Task: estimate the r2SCAN+rVV10 result for Ta dopant on the Ga sublattice at the (21-30)-plane 180° domain wall in wurtzite GaN (an IDB* with a kink every 2½ cells, whose step moves those kinks, charge +2, one defect per 87 Å² of wall) (remark: not checked against measurements).
Answer: clean-wall barrier for an equal wall area 1.138 eV

Task: estimate the PBEsol on r2SCAN+rVV10 geometries result for Al on the Hf sublattice at the 180° domain boundary on (010) in polar orthorhombic HfO2 (Pca2_1, No. 29) (with the tetragonal pattern reversed and the polar layers in register, which is locally Pbca, at +1% biaxial strain across the polar axis, charge -1, defect at (0, 0, 0) of the non-polar parent's cell, one defect per 53 Å² of wall, wall moving with oxygen crossing the cation plane) (remark: not checked against measurements).
Answer: clean-wall barrier for an equal wall area 0.836 eV

Task: estimate the r2SCAN+rVV10 result for C in place of N at the 180° domain wall on (10-10) in wurtzite AlN (the zigzag inversion boundary IDB*, at -2% biaxial strain across the polar axis, charge -1, one defect per 92 Å² of wall, wall moving held flat) (remark: not checked against measurements).
Answer: clean-wall barrier for an equal wall area 3.814 eV

Q: What does PBEsol on r2SCAN+rVV10 geometries give for a substitutional N atom occupying the O site at the (011) wall between head-to-tail 90° domains in polar orthorhombic HfO2 (Pca21) (a twin that exchanges b and c, by the operation (a,c,b), charge -1, defect at (0.25, 0.75, 0.75) of the non-polar parent's cell, 3-fold O site, one defect per 74 Å² of wall, wall moving with oxygen staying in its cation tetrahedron) (remark: not checked against measurements)?
A: The clean-wall barrier for an equal wall area is 0.079 eV.